DFT results

formula; space group; system; method; remark; density of states within about 0.4 eV of the Fermi level [states/eV per atom]; spin polarisation near the Fermi level [%]; net spin moment of the cell [μB]; largest spin moment on one atom [μB]
cubic TiFeCo4; F-43m; point defect Ni_Co, 1 in 16; DFT (PBEsol); doubtful; 1.201; -56.03; 28.22; 2.770
hexagonal Fe6GaGe; P-6m2; point defect N_i^{0}, 24-atom cell; vdW-DF-cx; -; 0.882; -28.06; 36.13; 2.246